PBEsol+SOC gives the Mg-Nd-Ni compound MgNd$_2$Ni$_2$ (P4/mbm) a calculated electronic band gap of 0.0 eV.
PBEsol+DMFT gives scandium ruthenium arsenide (ScRu$_2$As$_2$) (Fmmm) a calculated electronic band gap of 0.0 eV.
PBEsol+DMFT gives lutetium iron silicide (LuFe$_2$Si$_2$) (I4/mmm) a calculated electronic band gap of 0.0 eV.
HISS+SOC gives the (110) face of Ta-Co-Cu-Al compound TaCoCuAl (F-43m) (slab thickness = 6.3 Å) a calculated electronic band gap of 0.0 eV.
DFT-r2SCAN gives YFe4Sn6 (I-42m) a calculated electronic band gap of 0.0 eV.
DFT-HSE06 gives the (110) face of Rh-Pt-Pd compound RhPt$_2$Pd$_8$ (C2/m) (slab thickness = 11.2 Å) a calculated electronic band gap of 0.0 eV.
HISS predicts that a (110) surface slab of zirconium aluminum nitride (Zr$_3$AlN) (≈10 Å thick, Al → Zn substitution at the outermost Al sites) has a calculated electronic band gap of 0.0 eV.
DFT-HSE06 predicts that the Zr-Ag compound Zr$_2$Ag$_3$ (P4/nmm) has a calculated electronic band gap of 0.0 eV.
DFT-HSE06 predicts that the vacancy-ordered double perovskite K$_2$TiCl$_6$ (111) surface (slab thickness = 5.6 Å) has a calculated electronic band gap of 3.7 eV.
rev-vdW-DF2 gives LuOBiS2 (P4/nmm) a calculated electronic band gap of 0.8 eV.
OFR2 predicts that BaMgCu (P4/nmm) has a calculated electronic band gap of 0.0 eV.
DFT-HSE06 gives the (001) face of Au-Cu compound AuCu$_2$ (I4$_1$/amd) (slab thickness = 23.0 Å) a calculated electronic band gap of 0.0 eV.